First-principles data

## hydroxylated α-cristobalite SiO2(101) surface with a single-silanol density of 4.9 OH/nm², etch step (*NH)3SiF + H(g) → (*NH)2SiF• + *NH2 (H• breaking the Si-N back bond, from the N side; NH in place of three of the site's O neighbours), cell area 1.63 nm²
HSE06-D3(BJ)//r²SCAN+rVV10 with a CCSD(T) cluster correction results
remark: this method missed its lab check on barriers; semilocal DFT tends to lower or remove radicals' barriers; the saddle covers only part of the step
activation energy E_a, referenced to the adsorbed state: 1.15 eV
relative energy of the transition state, with the separated reactants as zero: 1.19 eV
energy barrier of the back reaction from an intermediate: 0.76 eV
highest overall barrier between any state and a later state on the energy profile: 1.19 eV

## clean (110) surface of molybdenum, reaction Mo(NMe2)4 → Mo(NMe2)3* + NMe2* (Mo(NMe2)4 = tetrakis(dimethylamido)molybdenum) at a full inhibitor layer of butanethiol (bound by BuSH → C4H9S* + ½ H2; 5.9 per nm²), less one molecule per cell,, supercell area of 1.54 nm²
rev-vdW-DF2//r²SCAN+rVV10 results
remark: not checked against measurements; from a constrained structure, not a true saddle
transition-state level, with the zero of energy at the separated reactants: 5.84 eV
TS energy on the inhibited surface relative to that on the uninhibited surface, each at its best site: 9.69 eV

## Ti5Si3 in P63/mcm, hexagonal, vacancy-mediated Mo diffusion, Ti-site species + V_Ti pair, chemical-potential range cut off by elemental precipitation or spontaneous vacancies, stability against other compounds not imposed
DFT-r2SCAN results
remark: this method missed its lab check; a lower path may be missing; diffusion in real samples may be far faster
activation energy of diffusion with equilibrium vacancies, Ti-rich: 6.01 eV
activation energy of diffusion with equilibrium vacancies, Si-rich: 4.70 eV

## amorphous In-Ga-Zn oxide (In:Ga:Zn = 3:1:2), O atom (bonded to 2 In and 2 Zn; 3.19 Å from the defect) at an O vacancy holding one H (charge +1; as H on metal; the missing O was bonded to 3 In; nearest metals In at 2.0 Å, In at 2.3 Å, In at 2.5 Å, Zn at 3.6 Å and In at 3.7 Å)
DFT-r2SCAN results
remark: not checked against measurements; a learned potential made the glass; without the cell's charged background, about 0.2 eV higher per unit of positive charge; with the core hole its sign may differ
initial-state O 1s core-level shift (CLS) from the mean O binding energy in the defect-free film: 0.13 eV
initial-state ΔBE(O 1s) vs. the same atom without the defect: 0.16 eV